Simulation summary

| compound | space group | functional | result |
|---|---|---|---|
| cubic CsO4Cl | F-43m | HSE06 | computed energy gap 7.09 eV |
| AlB3N2P2 | P3m1 | PBE | DOS near E_F (about ±0.2 eV) 0.163 states/eV per atom |
| GeSb2Se2Te2 | I-4m2 | PET-OMat-S (machine-learned potential) | lowest optical-branch frequency at the BZ center (negative for an imaginary mode) -110.8 1/cm |
| InB7N8 | Cmm2 | LDA | hole effective mass (harmonic mean over directions) 0.707 m_e |